Within DD-RSH-CAM, interstitial As in ZrSiO4 [I41/amd] is found to have a distance from the As atom to its nearest neighbour, O (charge +5) of 1.63 Å, a distance from the As atom to its nearest neighbour, O (charge +3) of 1.73 Å, a distance from the As atom to its nearest neighbour, O (charge +1) of 1.91 Å, a distance from the As atom to its nearest neighbour, O (charge -1) of 1.98 Å, a distance from the As atom to its nearest neighbour, Si (charge -3) of 2.23 Å and a distance from the As atom to its nearest neighbour, Si (charge -4) of 2.27 Å.
Within r²SCAN, an As interstitial (As_{i}) in orthorhombic ZrPbO3 is found to have a distance from the As atom to its nearest neighbour, O (charge +5) of 1.79 Å, a distance from the As atom to its nearest neighbour, O (charge +3) of 1.79 Å, a distance from the As atom to its nearest neighbour, O (charge +2) of 1.83 Å, a distance from the As atom to its nearest neighbour, O (charge -1) of 2.14 Å and a distance from the As atom to its nearest neighbour, Pb (charge -3) of 2.69 Å.